Calculations on Sc6CuTe2 (P-62m) with DFT-r2SCAN yield a DOS near EF (about ±0.4 eV) of 1.010 states/eV per atom.

With HSEsol, we obtain for a neutral Rh-on-Zn antisite defect (RhZn) in LaRh2Zn3 (P6/mmm) (36-atom host supercell) a DOS near EF (about ±0.4 eV) of 0.377 states/eV per atom.

Calculations on the (010) ZrCoGe surface (Pnma) (d_slab = 7.8 Å) with HSEsol yield an electron work function of 4.33 eV.

With DFT-HSE06, we obtain for VGaO3 (Cmcm) (remark: not the ground state) an a-axis length of 3.110 angstrom, a length of lattice vector b of 12.10 angstrom, a unit-cell parameter c of 5.351 angstrom, a density of 5.562 g cm⁻³, an average nearest-neighbor distance of 1.886 angstrom and a min. internuclear distance of 1.846 angstrom.

Calculations on the (100) surface of CaAg2SnS4 (I-42m) (15.3 Å film) with DFT-PBEsol yield a surface energy per unit area of 0.64 J/m2.

With DFT-HSE06, we obtain for the (11-20) Sc2TeS surface (R3m) (d_slab = 7.5 Å) a DOS near EF (about ±0.2 eV) of 0.419 states/eV per atom.

Calculations on TmSeO3Cl (Pnma) with DFT-PBEsol yield a largest atomic spin magnetic moment of 1.823 μB.

With PBEsol+DMFT, we obtain for austenite (elemental iron) a highest long-lived on-site d-electron moment in the paramagnetic (PM) phase of 1.619 μB and a maximum short-time (τ = 0) d-shell moment of 2.340 μB.

With DFT-PBEsol, we obtain for a slab cut parallel to the (10-10) plane of Sc2Co3Al (approximately 9 Å thick, indexed in the ordered unit cell, with Ni on the outermost Co sites) an average nearest-neighbor distance of 2.450 angstrom, a thickness d from the bottommost to the topmost atom of 7.245 angstrom and a nearest-neighbour distance from a substitution site to the rest of the slab of 2.363 angstrom.

Calculations on the (11-20) ScAl2Si2 surface (P-3m1) (d_slab = 10.3 Å) with DFT (LDA) (remark: doubtful: it includes the strain energy of another functional's geometry) yield a surface energy per unit area of 1.26 J/m2.

Calculations on Ti4NbN5 (Fmmm) with DFT-r2SCAN yield a computed VBM–CBM gap of 0.00 eV.

With DFT-r2SCAN, we obtain for the (100) Fe2Ir5Ni2 surface (C2/m) (d_slab = 10.5 Å) (remark: not the ground state) a surface energy per unit area of 3.20 J/m2.

With DFT-r2SCAN, we obtain for MoSn3S4Te4 (Cm) a DOS near EF (about ±0.4 eV) of 0.471 states/eV per atom.

Calculations on LaGaAl2O6 (P-1) with WC (remark: doubtful: it includes the strain energy of another functional's geometry) yield a ΔE_mix vs. P21/m LaAlO3 and P21/m GaAlO3 of 19.77 meV per atom.

With DFT-HSE06, we obtain for the (110) Ca2Mg3Y surface (P4/mmm) (d_slab = 5.4 Å) a computed VBM–CBM gap of 0.00 eV.

With HISS+SOC, we obtain for the (11-20) B4PAs2Sb surface (R3m) (d_slab = 6.8 Å) (remark: doubtful: it includes the strain energy of another functional's geometry) a surface energy per unit area of 1.51 J/m2.

Calculations on a neutral missing Ge atom (VGe) in Cu2MnGeS4 (Pmn2_1) (supercell size: 32 atoms, reference: pure elements) with DFT-PBEsol yield a formation enthalpy of 2.21 eV.

Calculations on calcium fluorotitanate (R-3) with DFT-r2SCAN (remark: doubtful: it relaxed to a cell whose proportions differ from the given one's by over 8%) yield a computed maximum gap around the Fermi energy of 5.522 eV and a computed highest occupied to lowest unoccupied eigenvalue gap of 5.522 eV.

Calculations on the (010) surface of Ru3CuAl8 (Immm) (12.5 Å film) with r²SCAN+SOC yield a DOS near EF (about ±0.2 eV) of 0.187 states/eV per atom.

With MS1, we obtain for a Pt dopant on a Ni site (PtNi) in Ti2Ni (Fd-3m) (1 in every 8 substituted) (remark: doubtful: it includes the strain energy of another functional's geometry) an energy of substitution of -1.58 eV.

With DFT (LDA), we obtain for Ga4BP4Sb (R3m) a DOS near EF (about ±0.2 eV) of 0.103 states/eV per atom.

Calculations on Zr2PdAl3 (P6_3/mmc) with EAM (force field) (remark: doubtful: it relaxed to a cell whose proportions differ from the given one's by over 8%) yield a lowest zone-center optical phonon frequency (negative if imaginary) of 55.08 cm⁻¹.

With r²SCAN+rVV10, we obtain for a neutral P vacancy in NiSiP2 (P-4m2) (32-atom cell, from the pure elements) a formation enthalpy of 3.07 eV.

Calculations on ScZr3N4 (Pm-3m) with PET-OMat-S (machine-learned potential) yield a volume per atom of 12.0 A^3/atom.